Computed values

Q: What does DFT-HSE06 give for BaHf4Te8 in R-3m, rhombohedral?
A: The computed band gap is 0.0 eV.